DFT results

- hydroxylated bixbyite Y₂O₃(111) (3.1 bridging OH per nm²) with adsorbed XeF₂, non-dissociative adsorption, θ = 0.52 nm⁻²: r2SCAN+rVV10 (remark: not checked against measurements; at best metastable, as a reacted form is lower in r2SCAN+rVV10) adsorption energy (negative if bound) -0.70 eV
- atomic Br adsorbed on Si-terminated hexagonal MoSi2(10-11): RPBE//rev-vdW-DF2 (remark: the same calculation in rev-vdW-DF2 missed its lab check; the surface itself rearranges) adsorption energy E_ads (negative = bound) -2.53 eV, ΔE_form (ref. HBr(g) and H₂(g)) -0.94 eV